{"compound": "Co₂Si", "space_group": "Pnma", "system": "anti-site disordering, long-range order parameter 0.51, where 1 is ordered and 0 random, begun with parallel moments", "method": "DFT (PBEsol)", "remark": "a cell changed shape, which a film might not allow", "rms displacement u_rms of atoms from their lattice sites [angstrom]": 0.37, "maximum principal strain of any cell against the equal-volume ideal crystal, uncertainty up to 2 percentage points [%]": 6.1}
{"compound": "CuAl₂", "space_group": "I4/mcm", "system": "chlorine atoms randomly occupying aluminum lattice sites, 6.2 per 100 lattice sites, or 9% of the Al sites", "method": "DFT (PBEsol)", "remark": "the lattice partly rebuilt itself on relaxing", "rms displacement u_rms of atoms from their lattice sites [angstrom]": 0.42, "maximum principal strain of any cell against the equal-volume ideal crystal, uncertainty up to 2 percentage points [%]": 1.3}